{"compound": "gas-phase dissociation n-Si4H10⁺ → SiH3SiH2SiH2SiH2 + H⁺", "system": "parent molecule: tetrasilane", "method": "ωB97M-V//ωB97X-D3(BJ)", "remark": "not checked against measurements", "reaction energy for dissociation at 0 K [eV]": 8.47}
{"compound": "amorphous SiO2 with 4.1×10¹⁴ OH/cm²", "system": "reaction O-SiH(NMe2)2* + H2O → O-SiH(NMe2)(OH)* + HNMe2 (co-reactant's ligand exchange; following O-H* + SiH(NMe2)3 → O-SiH(NMe2)2* + HNMe2; the grafted Si is bonded to one O of the surface), 1.45 nm² cell", "method": "transition-state theory on rev-vdW-DF2//r2SCAN+rVV10", "remark": "r2SCAN+rVV10 missed its lab check on barriers; a higher saddle may lie on the way; one patch of a glass that a learned potential made", "log10 of the rate constant in s⁻¹ from the adsorbed state at 300 °C": 9.7, "log10 of the rate constant in s⁻¹ from the adsorbed state at 400 °C": 10.3}
{"compound": "prereaction complex for gas-phase formation of ScCl2I and HCl from ScCl3 and HI by protonolysis", "system": "singlet", "method": "PW6B95-D3(BJ)//ωB97X-D3(BJ)", "remark": "not checked against measurements", "enthalpy minus the summed enthalpies of the isolated reactants, all at 298 K [kJ mol⁻¹]": -55.1}
{"compound": "RuAl (ruthenium monoaluminide)", "space_group": "Pm-3m, cubic", "system": "Ni_Al", "method": "RPBE", "remark": "not checked against measurements", "formation energy relative to the most stable Ni site in the extreme Ru-rich limit, where a native defect has zero formation energy [eV]": 0.07, "formation energy relative to the most stable Ni site in the extreme Al-rich limit, where a native defect has zero formation energy [eV]": 2.15, "relative formation energy of Ni (most stable site = 0) at chemical potentials midway between the two limits [eV]": 1.11}
{"compound": "the product complex of the gas-phase ligand exchange TaF5 + AlI3 → TaF4I + AlFI2", "system": "singlet", "method": "PBE0-D3(BJ)//ωB97X-D3(BJ)", "remark": "not checked against measurements", "enthalpy minus the summed enthalpies of the isolated reactants, all at 298 K [kJ mol⁻¹]": -110.1}
{"compound": "clean a-InGaZnO4 slab", "system": "surface O atom (bonded to Ga, Zn and In, and to Al of the adsorbate; 1.9 Å below the adsorbate-free surface's top heavy atom) beside reacted AlMe3 (split into C2H6Al (on O and Zn) and CH3 (on In)), coverage 0.86 per nm²", "method": "r2SCAN on r2SCAN+rVV10 geometries", "remark": "one small patch, and a learned potential made the glass; other products may be lower", "Q_Bader of O (ground state) [e]": -1.44, "Bader charge on O in the core-hole state, including the charge of the hole [e]": -0.88}
{"compound": "carbon-doped oxide (SiCOH) with one CH3 per Si (amorphous Si22C22O33H66 model)", "system": "one HCl molecule, at one cell's lowest site, centred 2.7 Å from the nearest atom of the undisturbed glass, closest contact H to O 1.80 Å", "method": "r2SCAN on r2SCAN+rVV10 geometries", "remark": "not checked against measurements; the glass is a bond-switching model", "E_sol (vs. free gas, < 0 if bound) [eV]": -0.28}
{"compound": "gas-phase dissociative ionization e⁻ + Ru(allyl)(CO) → Ru(allyl)⁺ + CO + 2 e⁻", "method": "ωB97M-V//ωB97X-D3(BJ)", "remark": "not checked against measurements", "thermochemical reaction threshold ΔE(0 K) [eV]": 8.47}